First-principles data

GGA-PBEsol gives AgNa2N (P4/mmm) an elastic Debye temperature of 279.6 K. LDA predicts that trigonal SnPbCu2S5 (P3m1) (P = 2 GPa) has a calculated band gap of 0.00 eV. PET-MAD-S 1.6 (machine-learned potential) predicts that Ga4N3As (P3m1) (+1.5% uniaxial strain along [1-100]) has a volume of 13.8 Å³/atom. GGA-PBE gives orthorhombic MoSnO4 (Cmmm) ((001) in-plane biaxial strain of +1%) a longest distance from Sn to its first shell of neighbours of 2.133 Å and a strain normal to the (001) plane of -0.671 %. GGA-PBEsol gives trigonal Al2Cr3TiC2 (P3m1) (uniaxial strain ε = -1.2% along [11-20]) a lattice constant a of 2.860 Å, a lattice constant c of 12.86 Å, a density of 5.171 g/cm³, a mean distance to the nearest neighbour of 2.129 Å, a shortest distance from Al to its first shell of neighbours of 2.632 Å and a longest distance from Al to its first shell of neighbours of 2.860 Å. rigid-ion Morse (force field) gives GeTi2O6 (C222) a volume of 18.5 Å³/atom. GGA-PBEsol gives tetragonal NbRuSr2O6 (I4/m) a volume of 12.4 Å³/atom. PBE+D3(BJ) predicts that a sheet of Ga2SeS (remark: doubtful) has an electron affinity of 3.72 eV. r²SCAN predicts that FePd2Pt (Fmmm) (no spin) (remark: doubtful: it includes the strain energy of another functional's geometry) has an energy relative to the ferromagnetic start of 1980 meV per Fe atom. PET-OMAD-S (machine-learned potential) predicts that ThCr2Si2-type Ru2BaAs2 has a volume of 20.8 Å³/atom. LDA gives zinc-blende mercury selenide ((001) in-plane biaxial strain of +0.75%) a lowest optical phonon at the zone centre (negative if imaginary) of 129.0 cm⁻¹. optB88-vdW gives tetragonal CuLiH2 (I-42d) (remark: doubtful: it includes the strain energy of another functional's geometry) a formation energy of -0.22 eV/atom. In the lab, Sn (α) shows a band gap of 0.0 eV (300 K, direct). PW91 gives simple cubic tin a calculated band gap of 0.00 eV. GGA-PBEsol gives trigonal LaYO3 (lanthanum yttrium oxide) (P3m1) (uniaxial strain ε = +3% along [11-20]) a volume of 14.7 Å³/atom. SCAN gives trigonal Si2CGe (P3m1) a volume of 15.3 Å³/atom. GGA-PBEsol gives a sheet of SnGeBi4Te8 (+1.2% biaxial strain in its plane) an ionization energy of 5.00 eV.